1. Ni4AgCuSb2 (P4/mmm, #123): DFT (PBE) density of states within about 0.4 eV of the Fermi level 0.545 states/eV per atom
2. NbMo3Se8 (Pmm2): optB88-vdW density of states within about 0.4 eV of the Fermi level 0.332 states/eV per atom
3. Al4Hf3C6 (R-3m, #166): DFT (PBEsol) density of states within about 0.4 eV of the Fermi level 0.141 states/eV per atom
4. Y2AlSi2 (C2/m, #12), arsenic substituting for silicon (As_{Si}), 1 in 14: r2SCAN+SOC density of states within about 0.4 eV of the Fermi level 0.367 states/eV per atom